Simulation summary

[r²SCAN on HSE06 geometries] c-indium sesquioxide, complex of nitrogen substituting for oxygen and molybdenum substituting for indium, net charge +1, electron spin 1/2, host In site with 6 bonds to O averaging 2.19 Å, symmetry close to C1: net spin on all the In atoms = 0.03 electrons, net spin on all the Mo atoms = 0.86 electrons, net spin on all the N atoms = -0.06 electrons, net spin on all the O atoms = 0.17 electrons